DFT results

W (110), bare, reaction C5H14NSi* → CH2* + C4H12NSi* at a full inhibitor layer of (dimethylamino)trimethylsilane (bound by SiMe3(NMe2) → SiC5H14N* + ½ H2; 2.0 per nm²), in-plane cell area 1.48 nm²
functional: RPBE//r²SCAN+rVV10
remark: r2SCAN+rVV10 missed its lab check on layers' densities and losses
activation energy (E_act): 0.28 eV

pristine TiN(100), reaction AlH3(NMe3) → AlH3* + NMe3* (AlH3(NMe3) = trihydrido(trimethylamine)aluminium), in-plane cell area 1.16 nm²
functional: r²SCAN+rVV10
remark: this method missed its lab check on barriers; a lower path may exist; its electronic state is in doubt; the saddle may be that of another motion
barrier height measured from the adsorbed state: 0.63 eV
apparent barrier (transition state vs. separated reactants): -1.49 eV